Calculated properties

Ti5Ni3 in Im-3m by PET-OMat-S (machine-learned potential) (remark: without LO-TO splitting) => highest phonon wavenumber at q = 0 (without LO–TO splitting) 254 1/cm
Co3NbRuTa in No. 160, +2.4% biaxial strain in the (11-20) plane by r²SCAN => DOS within ~0.2 eV of EF 0.947 states/eV per atom, spin polarization near the Fermi level -6.76 %, maximum spin magnetic moment on a single atom 1.594 Bohr magnetons
NbPt4Se8Te2 in No. 156, at 2 GPa by HSE06+D3(BJ) => DOS within ~0.4 eV of EF 0.267 states/eV per atom
TiW2S8 in P-3m1 by rev-vdW-DF2 (remark: doubtful: the gap is so narrow that the bands may be inverted) => electron effective mass m* 1.13 m_0
C8H18N2Te4 in No. 12 by rVV10 => calculated Eg (direct) 0.838 eV
CFe6Si2 in No. 189, no spin by r2SCAN+rVV10 (remark: doubtful: it includes the strain energy of another functional's geometry) => ΔE relative to the FM-initialized calculation 557.8 meV per Fe atom
Co4NiRh in No. 187 by DFT-LDA => DOS within ~0.2 eV of EF 1.116 states/eV per atom, spin polarization near the Fermi level -13.18 %, G_Hill 125.8 GPa, VRH Young's modulus 325.5 GPa, elastic tensor component C11 447.1 GPa, elastic tensor component C12 192.9 GPa
CaO6RuSb2 in No. 146, -1.5% uniaxial strain along [0001] by r²SCAN => DOS within ~0.2 eV of EF 0.219 states/eV per atom, spin polarization near the Fermi level -99.95 %, maximum spin magnetic moment on a single atom 1.417 Bohr magnetons
ThTlLiSe3 in Cmcm by Hartree-Fock => median optical transition energy 10.85 eV
B2Ce3N3Ni2 in No. 139, -0.5% biaxial strain in the (001) plane by r²SCAN => DOS within ~0.2 eV of EF 0.943 states/eV per atom, energy difference ΔE with respect to the unstrained lattice 0.592 meV per atom, mean biaxial stress (tension positive) -1.796 GPa
zircon-type gadolinium vanadate, -0.8% uniaxial strain along [001] by HSE => maximum spin magnetic moment on a single atom 6.843 Bohr magnetons
C26H12Se8 in P-1 by r2SCAN+D3(BJ) => frequency of the lowest Γ-point optical mode (negative values denote imaginary frequencies) 23.64 1/cm